Computed values

When oxygen interstitial close to the amorphous HfO2/amorphous In3GaZn2O8 interface (5.8 Å into the amorphous In3GaZn2O8 from interface 2, bonded to 1 O at charge +2, bonded to 1 Ga + 2 In + 1 Zn at charge -2) is calculated with r2SCAN (remark: one site in one model; a metastable level in HSE06; the glass itself may hold the carrier; the defect moves or rebonds away from this site; not converged with the cell's size; the same calculation in HSE06 missed its lab check), the (-1/-2) charge transition level above the a-In3GaZn2O8 VBM is 0.54 eV.

When V_O near the a-Al2O3/a-In3GaZn2O8 interface (2.3 Å into the amorphous In3GaZn2O8 from interface 1, at a site bonded to 2 Ga + 1 Zn) is calculated with r2SCAN (remark: one site in one model; a metastable level in HSE06; the glass itself may hold the carrier; not converged with the cell's size; the same calculation in HSE06 missed its lab check), the (+1/0) charge transition level above the a-In3GaZn2O8 VBM is 1.06 eV.